We ran r2SCAN on Li$_{2}$Ba$_{3}$Zr(PO$_{4}$)$_{4}$ [P$\bar{1}$, no. 2] and found that its bulk modulus is 68 GPa. When Ni$_{2}$SnAs [Pmmn, no. 59] is calculated with r2SCAN, the density is 8.38 g/cm³, the energy above competing phases is -26 meV/atom, the cohesive energy is 4.14 eV/atom and the states at Fermi level is 0.62 per eV per atom. We ran r2SCAN on silver(I) chloride [P6$_{3}$/mmc, no. 194] and found that its computed band gap is 1.47 eV. In the lab, AgCl (phase not stated) shows a band gap of 3.25 eV (indirect, T up to about 10 K). When Au2Cd3 [Cmcm] (start: r²SCAN) is calculated with G0W0@r²SCAN, the lifetime of electrons at 2 eV by G0W0 is 19.4 fs, the inelastic mean free path of electrons at 2 eV by G0W0 is 21.3 nm, the lifetime of holes at 2 eV by G0W0 is 13.8 fs, the inelastic mean free path of holes at 2 eV by G0W0 is 15.0 nm and the inelastic mean free path of electrons at 5 eV by G0W0 is 5.0 nm.